Computed values

Task: estimate the r²SCAN + defect scattering theory result for vanadium incorporated on the silicon sublattice in cobalt disilicide (CoSi2) in Fm-3m (remark: not checked against measurements).
Answer: residual resistivity in the dilute limit 9.86 μΩ cm per at.%

Task: estimate the r²SCAN + defect scattering theory result for tungsten incorporated on the titanium sublattice (W_Ti) in titanium disilicide (TiSi2) in Cmcm (remark: not checked against measurements).
Answer: residual resistivity in the dilute limit (averaged over directions) 24.3 μΩ cm per at.%, residual resistivity in the dilute limit (along a) 14.0 μΩ cm per at.%, residual resistivity in the dilute limit (along b) 44.9 μΩ cm per at.% and residual resistivity in the dilute limit (along c) 13.9 μΩ cm per at.%